Al₆N₅As in R3 | r2SCAN0 | theoretical direct gap Eg,dir: 4.396 eV
Heusler Co₂MnGa | GGA-PBEsol | net magnetic moment μ: 1.02 Bohr magnetons per atom [lab value: saturation moment per atom 1.01 μB (cubic Heusler)]